DFT results

Calculations on bis(ethylcyclopentadienyl)ruthenium adsorbed on a full inhibitor layer of acetic acid (bound by AcOH + OH* → C2H3O2* + H2O; 3.4 per nm²), less one molecule per cell, on OH-terminated amorphous SiO<sub>2</sub> (4.1 OH nm⁻²) (A = 1.45 nm², P = 10 Pa) with transition-state theory on ωB97M-V//r²SCAN+rVV10 (remark: not checked against measurements; one patch of a glass that a learned potential made; the slab has a lower form; with estimated vibrations) yield a lg θ<sub>eq</sub> for molecular adsorption at 250 °C, with no reactions considered of -7.0.
With transition-state theory on optB88-vdW//r²SCAN+rVV10, we obtain for HfCl4 adsorbed on a full inhibitor layer of pyridine (bound by pyridine → C5H4N* + ½ H2; 4.7 per nm²), less one molecule per cell, on W(110) (clean surface) (A = 1.48 nm², P = 10 Pa) (remark: not checked against measurements; the inhibitors move aside, over an unknown barrier; with estimated vibrations) a lg θ<sub>eq</sub> for molecular adsorption at 250 °C, with no reactions considered of 0.0.
With transition-state theory on HSE06-D3(BJ)//r²SCAN+rVV10, we obtain for tetrakis(dimethylamido)hafnium adsorbed on β-Si3N4(0001) with 6.0 OH and 6.0 NH per nm² (1.50 nm² cell, gas at 10 Pa) (remark: not checked against measurements; the slab has a lower form) a lg θ<sub>eq</sub> for molecular adsorption at 250 °C, with no reactions considered of -7.5.
Calculations on tricarbonyl(trimethylenemethane)ruthenium adsorbed on a full inhibitor layer of hexanethiol (bound by HexSH → C6H13S* + ½ H2; 5.7 per nm²) on Ru(0001) (clean surface) (A = 1.57 nm², P = 10 Pa) with transition-state theory on rev-vdW-DF2//r²SCAN+rVV10 (remark: not checked against measurements; with estimated vibrations) yield a lg θ<sub>eq</sub> for molecular adsorption at 250 °C, with no reactions considered of -12.1.
Calculations on bis(ethylcyclopentadienyl)ruthenium adsorbed on a full inhibitor layer of acetylacetone (enol) (bound by Hacac + OH* → C5H7O2* + H2O; 3.6 per nm²), less one molecule per cell, on amorphous Al2O3 with 7.2 OH per nm² (1.11 nm² cell, gas at 10 Pa) with transition-state theory on ωB97M-V//r²SCAN+rVV10 (remark: not checked against measurements; one patch of a glass that a learned potential made; the slab has a lower form; with estimated vibrations) yield a lg θ<sub>eq</sub> for molecular adsorption at 250 °C, with no reactions considered of -6.8.